DFT results

formula  symmetry  functional  reflectance (450 nm) [%]  reflectance (550 nm) [%]  reflectance (633 nm) [%]  reflectance (650 nm) [%]
Y2Au7Al12  P-3, No. 147  r2SCAN  58  59  61  61
HfB12  Fm-3m, No. 225  r2SCAN  29  17  45  55
NaLi2In6  Immm, No. 71  r2SCAN  70  67  62  62
Sr2Au3Al4Ge  P-4m2, No. 115  r2SCAN  54  55  60  61
Sr3Mg2Au4Ga2  P-3m1, No. 164  r2SCAN  69  69  66  65
YAuAl3  I4mm, No. 107  r2SCAN  57  58  59  59
La4PtAg3  P4/mmm, No. 123  r2SCAN  45  54  46  47
double perovskite Sr2CuOsO6  -  r2SCAN+U  24  24  21  20